First-principles data

Task: estimate the B3LYP-D4/C-PCM result for the third transition state in the aqueous cleavage of the Ge-N bond of Ge(OH)3-NH2 (a cluster model of the oxidised surface of a nitride of Ge) by acid hydrolysis with H3O⁺ (3 further explicit waters, etchant at 1 mol/L, associative path; at this point: Ge-N breaks).
Answer: interatomic distance r(Ge-N) for the bond to the departing group 3.052 Å and imaginary frequency magnitude 140 cm^-1